First-principles data

1. orthorhombic nickel monosilicide in #62, (001) face, thickness t = 11.1 Å: GGA-PBEsol surface energy per unit area 2.18 J/m^2
2. copper(I) gallium oxide (CuGaO2) in #33, (100) face, thickness t = 5.3 Å: r²SCAN surface energy per unit area 0.66 J/m^2
3. corundum-type Ti2O3 in R-3c, (0001) surface, 7.0 Å film: r²SCAN surface energy per unit area 1.84 J/m^2
4. TiAl in P4/nmm, (100) surface, 7.0 Å film: r²SCAN surface energy per unit area 1.81 J/m^2
5. InAl2N2As in #156, (11-20) face, thickness t = 3.5 Å: GGA-PBEsol surface energy per unit area 0.59 J/m^2
6. SrAu2As2 in #129, (100) face, thickness t = 9.0 Å: GGA-PBEsol surface energy per unit area 0.66 J/m^2
7. MoSi in #198, (001) face, thickness t = 9.8 Å: GGA-PBEsol (remark: doubtful: it includes the strain energy of another functional's geometry) surface energy per unit area 2.47 J/m^2
8. Ag2GeS3 in #36, (100) face, thickness t = 11.7 Å: LAK (remark: doubtful: it includes the strain energy of another functional's geometry) surface energy per unit area 0.26 J/m^2
9. TaNbP2 in Imm2, (010) surface, 5.0 Å film: GGA-PBE surface energy per unit area 2.71 J/m^2
10. Al2GeSiO7 in #8, (010) face, thickness t = 3.9 Å: r²SCAN (remark: doubtful: the cell's symmetry or starting geometry may have kept it from a lower structure) surface energy per unit area 2.38 J/m^2
11. zinc-blende indium monophosphide, (110) face, thickness t = 10.5 Å: SevenNet-l3i5 (machine-learned potential) surface energy per unit area 0.57 J/m^2 [measured: surface energy = 0.86 J/m² (single crystal, (110) face, indentation bend fracture)]
12. thortveitite-type In2Ge2O7 in C2/m, (110) surface, 15.7 Å film: r²SCAN surface energy per unit area 1.00 J/m^2